DFT results

(100)-oriented Sr2MnO3Cl surface (P4/nmm, No. 129), 9.6 Å thick | PBEsol+DMFT | maximum long-time d-shell magnetic moment in the paramagnetic phase 3.899 μB | largest instantaneous d-shell magnetic moment 3.987 μB
hafnium titanium germanide Hf5Ti5Ge6 (Amm2, No. 38) | PBEsol+DMFT | maximum long-time d-shell magnetic moment in the paramagnetic phase 0.203 μB | largest instantaneous d-shell magnetic moment 1.637 μB
intermetallic VCo3 (Pm-3m, No. 221), substitutional hafnium impurity at the vanadium site, dopant: Hf, 25% | PBEsol+DMFT | maximum long-time d-shell magnetic moment in the paramagnetic phase 0.234 μB | largest instantaneous d-shell magnetic moment 1.845 μB
CrAg8 (I4/mmm) | PBEsol+DMFT | maximum long-time d-shell magnetic moment in the paramagnetic phase 4.605 μB | largest instantaneous d-shell magnetic moment 4.650 μB
Pt3Ni4 (R3m), Pd substituting for Ni (site 2 of 4), 25% Pd | PBEsol+DMFT | maximum long-time d-shell magnetic moment in the paramagnetic phase 0.568 μB | largest instantaneous d-shell magnetic moment 1.067 μB
intermetallic RhCo2 (Fd-3m, No. 227) | PBEsol+DMFT | maximum long-time d-shell magnetic moment in the paramagnetic phase 0.889 μB | largest instantaneous d-shell magnetic moment 1.655 μB
layered perovskite Sr2RuO4 | PBEsol+DMFT | maximum long-time d-shell magnetic moment in the paramagnetic phase 0.832 μB | largest instantaneous d-shell magnetic moment 1.729 μB
manganese palladium bismuth antimonide Mn2Pd12BiSb (I4/mmm, No. 139) | PBEsol+DMFT | maximum long-time d-shell magnetic moment in the paramagnetic phase 4.136 μB | largest instantaneous d-shell magnetic moment 4.207 μB